Calculated properties

With PBEsol, we obtain for the band of the antisymmetric N-C stretch of CH3 bonded to N (one mode per cell) at the reacting site after the step SiMe3(NMe2) → SiMe3* + NMe2* on bare (110) facet of InP (1.5 nm² cell) (remark: not checked against measurements; the product may have lower forms; rough, from few k-points) an infrared intensity (per cell, summed over both in-plane directions) of 42 km/mol.